Simulation summary

formula & symmetry & case & theory & remark & result \\
\hline
COOH(a) → CO(a) + OH(a) on the rhodium (211) surface & - & - & optB88-vdW//rev-vdW-DF2 & the same calculation in rev-vdW-DF2 missed its lab check & transition-state energy relative to the adsorbed reactant 0.46 eV \\
gas-phase reaction CH3N(CH3)CHCH2 → CH3NCHCH2 + CH3 & - & - & a collision-limit estimate on PBE0-D3(BJ) with Lindemann falloff & not checked against measurements & log10 of the upper limit to the rate constant in s⁻¹ at 300 °C in 100 Pa of N$_2$ -6.9 \\
appearance of Cl⁺ from gaseous WCl$_4$ under electron impact (co-products: WCl$_3$ + 2 e⁻) & - & - & B2GP-PLYP-D3(BJ)//ωB97X-D3(BJ) & not checked against measurements & thermochemical onset at 0 K 16.80 eV \\
Rh$_3$La & R-3m & r2SCAN-relaxed structure & r²SCAN with spin–orbit coupling + Boltzmann transport with a constant mean free path & the same calculation in r2SCAN missed its lab check & apparent carrier density 1/(e·abs(⟨R$_H$⟩)) at 295 K 14.6 ×10²² cm⁻³; μ$_H$(295 K) per nm of mean free path 0.338 cm²/(V s) \\
+2 charged peroxide defect (self-trapped holes) in amorphous InGaZnO$_4$ with a low density of 5.53 g cm⁻³ & - & Fermi level at the conduction band minimum, against the perfect film & HSE & a learned potential made the glass; not checked against measurements, and a related check on crystals missed & standard deviation over sites at the top of the valence band of the formation energy (charge +2) 0.35 eV \\
gaseous MoCl3(NEt2) & - & name: trichloro(diethylamido)molybdenum & ωB97X-D3(BJ) & - & ZPE 3.924 eV \\
vacuum-separated HfO$_2$ (101) slab containing 8 cation planes and constructed from the non-centrosymmetric orthorhombic structure (space group Pca2_1) & - & polar axis along c, 3 O per surface replaced by 2 F each, per 36 Å² cell & r²SCAN on r²SCAN+rVV10 geometries & not checked against measurements; includes the effect of the field from its faces' net charge; it may have no barrier to the lower form; only metastable & area-normalized excess energy ΔE/2A (average of both faces, relative to the crystal and free HF and H$_2$O at 0 K) -0.841 J/m^2; formation energy relative to bulk monoclinic P21/c and gas-phase HF and H$_2$O at 0 K -177.1 meV per cation; ΔE$_{rxn}$ per O exchanged for 2 F (clean-slab reference, HF consumed, H$_2$O formed, negative if favored) -2.226 eV \\
BCl$_3$ on hydroxylated α-Al$_2$O$_3$(0001) with 15.3 bridging OH per nm² & - & molecular adsorbate, areal density 0.73 nm⁻² & RPA+rSE@PBEsol//r²SCAN+rVV10 & not checked against measurements; a bond of the surface opens & adsorption energy E$_{ads}$ (negative = exothermic) -1.35 eV \\
one added water molecule (whole or as two hydroxyls) in amorphous In-Ga-Zn oxide (In:Ga:Zn = 1:1:2) & - & at a site beside a void where it rests at charge 0 as two hydroxyls, with O bonded to Ga at 1.86 Å, In at 2.21 Å, and O bonded to Zn at 1.96 Å, Zn at 2.11 Å, In at 2.22 Å, Fermi level at the conduction band minimum, against water vapour & r²SCAN & a learned potential made the glass; not checked against measurements, and a related check on crystals missed; without dispersion; one site in one model & E$_f$ (q = 0) -1.18 eV \\
an isolated pair of neutral H and Zn atoms & - & lowest electronic state found, head-on collision, by centre-of-mass energy & scalar-relativistic CCSD(T) & not checked against measurements & classical turning point at 1 eV 1.157 Å; classical turning point at 3 eV 1.041 Å; classical turning point at 10 eV 0.847 Å; classical turning point at 30 eV 0.636 Å; classical turning point at 100 eV 0.4278 Å; classical turning point at 300 eV 0.284 Å \\
gas-phase dissociation In(C5Me5)Me2⁺ → In(C5Me5)Me⁺ + CH3 & - & - & ωB97M-V//ωB97X-D3(BJ) & not checked against measurements & dissociation energy D_0 1.35 eV \\
gaseous SO3 & - & name: sulfur trioxide & ωB97M-V without VV10//ωB97X-D3(BJ) & not checked against measurements & average static electronic dipole polarizability 4.18 Å^3 \\
CH$_3$NH$_2$* → CH$_3$* + NH$_2$* on Si-terminated TaSi$_2$(10-12) & - & - & harmonic transition-state theory on RPBE//rev-vdW-DF2 & - & log10 of the forward rate constant in s⁻¹ at 200 °C -1.7; log10 of the forward rate constant in s⁻¹ at 300 °C 1.2; log10 of the forward rate constant in s⁻¹ at 400 °C 3.3; base-10 logarithm of the per-site reverse rate constant in s⁻¹ at 300 °C and unit coverages -8.1; reactive sticking coefficient at 300 °C (log10) -12.7 \\
first intermediate in the aqueous cleavage of the Si-Si bond of Si(SiH3)2(OH)-SiH3 (a cluster model of silicon) by two HF & - & 3 further explicit waters, etchant at 1 mol/L, its parts already together, associative path; at this point: adduct & B3LYP-D4/C-PCM & - & Si–Si(leaving group) distance 2.457 Å; Si–F distance to the incoming group 1.918 Å; angle between the newly formed bond and the leaving-group bond 177 ° \\
a-SiO$_2$ on a-InGaZnO$_4$ & - & O vacancy (charge +2; 1.3 Å into the amorphous InGaZnO4 from the interface; nearest its centre are In at 2.1 Å, O at 2.6 Å and O at 2.8 Å) in a stack & PBEsol on HSE06 geometries & atoms' shifts narrowly missed their lab check; one small model of the interface; includes a wider rearrangement of the stack; atoms move off their sites & initial-state Si 2p BE shift due to the defect for the atom with the higher of 2 distinct values 3.4 Å from its center 0.70 eV; defect-induced initial-state In 3d core-level shift for one atom 3.4 Å from the defect center 1.28 eV \\
diamond cubic Si & Fd-3m & Li on Si's site, charge -1, 2 unpaired electrons, no free-carrier scattering & r²SCAN + T-matrix and Boltzmann transport & this method missed its lab check on dopants that give free carriers; leaves out scattering by the defect's spin or reorientation; rough, as its electronic state depends on the k-points; rough, as an atom is too loosely held to be harmonic & lattice thermal conductivity at room temperature for a defect concentration of 1 × 10¹⁷ cm⁻³ 162 W/m-K; lattice thermal conductivity (LTC) with 1 × 10^18 defects/cm^3 at room temperature 151 W/m-K; phonon contribution to the thermal conductivity at room temperature with 1 × 10¹⁹ defects per cm³ 108 W/m-K; lattice heat conductivity for 1 × 10²⁰ defects per cubic centimetre at room temperature 44.0 W/m-K \\
SiHCl$_2$/Ir(111) adsorption system & - & - & RPBE//rev-vdW-DF2 & the same calculation in rev-vdW-DF2 missed its lab check & formation energy w.r.t. HCl(g) + SiH$_4$(g) + H$_2$(g) -2.21 eV \\
zincblende Al$_{0.67}$Sc$_{0.33}$N with 4.17% Gd cation substitution & - & 0 GPa, Al$_{30}$Sc$_{16}$Gd$_2$N$_{48}$ quasirandom supercell, single configuration & GGA-PBEsol & not checked against measurements & energy relative to the wurtzite-type (B4) structure 117.2 meV per formula unit \\
Ta_5 cluster on low-cristobalite SiO$_2$(101) with 4.9 single silanol groups per square nanometre & - & unreacted on the surface & rev-vdW-DF2 & the same calculation in r2SCAN+rVV10 missed its lab check; may include a change of the surface itself; rests on an intact structure that is metastable against reacting with the surface; the flat form may be barely stable, or a saddle; the flat form isn't level & energy of the heaped or upright form less the flat-lying form -2.99 eV \\
the bcc W(110) / 1 atomic plane of bcc Ta(110) / bcc W(110) junction & - & listed from the bottom up, strained by up to 2.7%, close-packed rows parallel & PBEsol with spin–orbit coupling + Landauer transport & the same calculation in r2SCAN missed its lab check on sharp joins of pure metals; an idealized interface & resistance-area product 0.893 fΩ m²; mean electron reflection probability 39.4 %; Landauer conductance per unit area 0.4412 ×10¹⁵ S/m² \\
a-In–Ga–Zn–O with cation ratio In:Ga:Zn = 5:1:3 & - & O atom (bonded to 3 In; 3.00 Å from the defect) at an O vacancy (charge +2; the missing O was bonded to 3 In; nearest metals In at 2.3 Å, In at 2.6 Å, In at 2.6 Å, Zn at 2.9 Å and In at 2.9 Å) & r²SCAN & not checked against measurements; a learned potential made the glass; without the cell's charged background, about 0.2 eV higher per unit of positive charge; with the core hole its sign may differ & O 1s XPS binding energy shift (initial-state approximation) referenced to the mean of all O sites in the defect-free film 0.29 eV; initial-state chemical shift of the O 1s XPS binding energy from the same atom's defect-free value 0.32 eV \\
polar orthorhombic (Pca21) HfO2 with Mg on 3.12% of the cation sites and compensating vacancies on 1.56% of the O sites & - & (001) film at -2% biaxial strain, one quasi-random Hf31MgO63 cell, uniform polarization reversal with the polar and spacer layers swapping roles & r²SCAN+rVV10 & - & transition-state cell volume normalised by the number of cation sites 32.18 Å^3; computed energy gap (at the transition state) 4.56 eV \\
AlN & P6$_3$mc & Cd solute atom at an Al lattice site near the I2 SF on (0001), defect charge of -1 & HSE06 on r²SCAN geometries & not checked against measurements & dopant segregation energy at the site closest to the fault plane, taken from the side of the polar fault with the lower dopant energy, negative values meaning segregation is favored 0.040 eV; dopant segregation energy at the most favorable site near the fault, taken from the side of the polar fault with the lower dopant energy, negative values meaning segregation is favored -0.062 eV \\
amorphous In-Zn mixed oxide with a molar In-to-Zn ratio of 1:5 & - & O atom (bonded to 2 In and 2 Zn; 2.88 Å from the defect) at an O vacancy holding one H (charge -1; as H on metal; the missing O was bonded to 3 In; nearest metals In at 2.1 Å, In at 2.1 Å, In at 2.3 Å, In at 3.5 Å and Zn at 3.5 Å) & r²SCAN & not checked against measurements; a learned potential made the glass; it may ionize in a larger cell; metals trap two of the electrons, and in HSE06 such forms are almost never as stable as charge +1; without the cell's charged background, about 0.2 eV higher per unit of positive charge; with the core hole its sign may differ & O 1s XPS binding energy shift (initial-state approximation) referenced to the mean of all O sites in the defect-free film 0.02 eV; initial-state chemical shift of the O 1s XPS binding energy from the same atom's defect-free value 0.03 eV \\
ScAl$_3$ & Pm-3m & point defect Sc$_\text{i}$, in an interstitial hole (non-split), lowest formation energy among the sites found & RPBE + dilute-defect thermodynamics with r²SCAN vibrations & not checked against measurements & log10 of the equilibrium defect site fraction (per lattice site) at 400 °C, on-stoichiometry -26.5; log10 of the equilibrium defect site fraction (per lattice site) at 400 °C, 0.2 at.% Al excess -32.2; log10 of the equilibrium defect site fraction (per lattice site) at 400 °C, 0.2 at.% Sc excess -21.0 \\
bare cubic TaN(100), distorted & - & O atom (in OH; bonded to H, and to Ta of the surface) of reacted H2O (split into OH (on Ta) and H (on N)), coverage 0.65 per nm² & PBEsol ΔSCF on r²SCAN+rVV10 geometries & its lab check passed, but had no case like this; the thin slab distorts; the surface is metastable, as it has a lower form; the slab is probably too thin, so it may be 0.4 eV off; other products may be lower & O 1s BE (vs. E$_F$, one-point calibration to experiment) 531.50 eV \\
intermediate in the aqueous cleavage of the Ga-O bond of Ga(OH)2(H2O)-OGa(OH)2(H2O) (a cluster model of Ga2O3) by HF with H3O⁺ & - & 3 further explicit waters, etchant at 1 mol/L, its parts already together, a path on which the metal first binds the new group; at this point: with the bond whole and a new group other than water on the metal & B3LYP-D4/C-PCM & - & internuclear distance of the scissile Ga–O bond to the leaving group 1.958 Å; Ga–F distance to the incoming group 1.854 Å; angle between the newly formed bond and the leaving-group bond 175 ° \\
Ta_Si defect 0.6 Å beneath the Ni-terminated (100) surface of δ-Ni$_2$Si & - & indices refer to a cell with b < a < c & BEEF-vdW on rescaled rev-vdW-DF2 geometries & the same calculation in rev-vdW-DF2 missed its lab check on pure metals; reference state: metastable, as a structure with a displaced host atom lies lower & E$_{segr}$ from a like site at 3.5 Å depth to this site (negative if exothermic) 0.02 eV \\
the gas-phase dissociation Ir(EtCp)(C2H4)2 → Ir(C2H4)2 + EtCp & - & - & ωB97M-V//ωB97X-D3(BJ) & not checked against measurements & energy required to break the bond at T = 0 K 3.79 eV \\
gas-phase dissociative ionization e⁻ + MePO3H2 → PO(OH)2⁺ + CH3 + 2 e⁻ & - & parent molecule: methylphosphonic acid & CCSD(T)//ωB97X-D3(BJ) & not checked against measurements & thermochemical onset at 0 K 12.04 eV \\
gas-phase ion-pair dissociation e⁻ + SiF(NH$_2$)$_3$ → Si(NH$_2$)$_3$⁺ + F⁻ + e⁻ & - & - & CCSD(T)//ωB97X-D3(BJ) & not checked against measurements & thermochemical onset at 0 K 9.10 eV \\
Al8Mo3 & C2/m & Mo vacancy, the 2a Mo site, cell with β = 101° & PBEsol + defect scattering theory & not checked against measurements; only the initial slope, as a whole at.% may add far less; may not be converged with the cell's size & average residual resistivity per at.% over crystal directions, dilute limit 210 μΩ cm per at.% \\